Computed values

DFT (PBEsol) gives a neutral Sb-on-As antisite (site 3 of 3) in Ga3As2Sb (P-4m2) (24-atom cell, from the pure elements) a ΔE_f of 0.49 eV.
rev-vdW-DF2 predicts that Pt2Se3S (No. 164) has a N(E) within ~0.4 eV of E_F of 0.258 states/eV per atom and an energy of mixing ΔE_mix (reference states: PtSe2 and PtS2, both in space group P-3m1) of 5.940 meV per atom.
DFT (PBEsol) predicts that Al2Cu7Co (No. 6) has a N(E) within ~0.4 eV of E_F of 0.487 states/eV per atom, a spin polarization near the Fermi level of -23.50 %, a max. atomic spin moment m_s of 0.856 μ_B and an energy of mixing ΔE_mix (reference states: Cu4Al and Co4Al, both in space group R-3m) of 17.66 meV per atom.
DFT (LDA) gives Pb3ZnSTe3 (Amm2) a cell volume per atom of 30.4 Å³ per atom.